Calculated properties

[HSE06] O vacancy with added H near the interface of monoclinic HfO2(001) on amorphous SiO2, within monoclinic HfO2, 1.5 Å away from interface no. 1 (remark: one site in one model; a metastable level; the defect moves or rebonds away from this site; includes a wider rearrangement of the stack; this method missed its lab check): E(0/-1) − Ev, m-HfO2 = 4.49 eV